Simulation summary

At the HSE level, an O vacancy near the interface of Al2O3 on GaN(0001) (4.8 Å into the amorphous Al2O3 from interface 1, the Ga face, (0001), of GaN against Al2O3) (remark: one site in one model; includes a wider rearrangement of the stack; the defect moves or rebonds away from this site; a lower structure may be missing; this method missed its lab check) shows a transition level above valence band of GaN (+2/0) of 2.96 eV.